Calculated properties

DFT (r2SCAN) run on CrNi2B4 (Immm) finished: ratio of absorption cross-section to particle volume for a small sphere suspended in water at wavelengths of 400 to 700 nm = 14 μm²/μm³, ratio of absorption cross-section to particle volume for a small sphere suspended in water at wavelengths of 700 to 1350 nm = 5.2 μm²/μm³
r2SCAN+rVV10 run on Ag3Se4Te2 (C2/m) finished: ratio of absorption cross-section to particle volume for a small sphere suspended in water at wavelengths of 400 to 700 nm = 26 μm²/μm³, ratio of absorption cross-section to particle volume for a small sphere suspended in water at wavelengths of 700 to 1350 nm = 6.4 μm²/μm³
DFT (r2SCAN) run on CLa3O2 (Immm) finished: ratio of absorption cross-section to particle volume for a small sphere suspended in water at wavelengths of 400 to 700 nm = 20 μm²/μm³, ratio of absorption cross-section to particle volume for a small sphere suspended in water at wavelengths of 700 to 1350 nm = 20 μm²/μm³
r2SCAN+rVV10 run on Ni2PdSe6 (C2/m) finished: ratio of absorption cross-section to particle volume for a small sphere suspended in water at wavelengths of 400 to 700 nm = 17 μm²/μm³, ratio of absorption cross-section to particle volume for a small sphere suspended in water at wavelengths of 700 to 1350 nm = 4.3 μm²/μm³
DFT (r2SCAN) run on WPd5Cu4 (P4/mmm) finished: ratio of absorption cross-section to particle volume for a small sphere suspended in water at wavelengths of 400 to 700 nm = 15 μm²/μm³, ratio of absorption cross-section to particle volume for a small sphere suspended in water at wavelengths of 700 to 1350 nm = 4.1 μm²/μm³
DFT (r2SCAN) run on AlPd2Y2 (C2/c) finished: ratio of absorption cross-section to particle volume for a small sphere suspended in water at wavelengths of 400 to 700 nm = 28 μm²/μm³, ratio of absorption cross-section to particle volume for a small sphere suspended in water at wavelengths of 700 to 1350 nm = 4.4 μm²/μm³
DFT (r2SCAN) run on Ti2NiAs (P21/m) finished: ratio of absorption cross-section to particle volume for a small sphere suspended in water at wavelengths of 400 to 700 nm = 13 μm²/μm³, ratio of absorption cross-section to particle volume for a small sphere suspended in water at wavelengths of 700 to 1350 nm = 5.7 μm²/μm³
DFT (r2SCAN) run on BaPdZn (P-6m2) finished: ratio of absorption cross-section to particle volume for a small sphere suspended in water at wavelengths of 400 to 700 nm = 25 μm²/μm³, ratio of absorption cross-section to particle volume for a small sphere suspended in water at wavelengths of 700 to 1350 nm = 7.4 μm²/μm³
DFT (r2SCAN) run on Fe4PtW (F-43m) finished: ratio of absorption cross-section to particle volume for a small sphere suspended in water at wavelengths of 400 to 700 nm = 11 μm²/μm³, ratio of absorption cross-section to particle volume for a small sphere suspended in water at wavelengths of 700 to 1350 nm = 3.7 μm²/μm³
DFT (r2SCAN) run on SnTiZn (Amm2) finished: ratio of absorption cross-section to particle volume for a small sphere suspended in water at wavelengths of 400 to 700 nm = 12 μm²/μm³, ratio of absorption cross-section to particle volume for a small sphere suspended in water at wavelengths of 700 to 1350 nm = 5.2 μm²/μm³
DFT (r2SCAN) run on VPtAl2 (P4/mmm) finished: ratio of absorption cross-section to particle volume for a small sphere suspended in water at wavelengths of 400 to 700 nm = 15 μm²/μm³, ratio of absorption cross-section to particle volume for a small sphere suspended in water at wavelengths of 700 to 1350 nm = 5.9 μm²/μm³
r2SCAN+rVV10 run on Ni2SbSe3 (R-3m) finished: ratio of absorption cross-section to particle volume for a small sphere suspended in water at wavelengths of 400 to 700 nm = 19 μm²/μm³, ratio of absorption cross-section to particle volume for a small sphere suspended in water at wavelengths of 700 to 1350 nm = 5.0 μm²/μm³
DFT (r2SCAN) run on CNi2RuSc (P4/mmm) finished: ratio of absorption cross-section to particle volume for a small sphere suspended in water at wavelengths of 400 to 700 nm = 12 μm²/μm³, ratio of absorption cross-section to particle volume for a small sphere suspended in water at wavelengths of 700 to 1350 nm = 5.4 μm²/μm³
DFT (r2SCAN) run on Er4Ge6Rh7 (Im-3m) finished: ratio of absorption cross-section to particle volume for a small sphere suspended in water at wavelengths of 400 to 700 nm = 13 μm²/μm³, ratio of absorption cross-section to particle volume for a small sphere suspended in water at wavelengths of 700 to 1350 nm = 4.1 μm²/μm³
DFT (r2SCAN) run on RuZn5 (Immm) finished: ratio of absorption cross-section to particle volume for a small sphere suspended in water at wavelengths of 400 to 700 nm = 9.6 μm²/μm³, ratio of absorption cross-section to particle volume for a small sphere suspended in water at wavelengths of 700 to 1350 nm = 5.9 μm²/μm³
DFT (r2SCAN) run on Y2Ag3 (Fdd2) finished: ratio of absorption cross-section to particle volume for a small sphere suspended in water at wavelengths of 400 to 700 nm = 35 μm²/μm³, ratio of absorption cross-section to particle volume for a small sphere suspended in water at wavelengths of 700 to 1350 nm = 4.4 μm²/μm³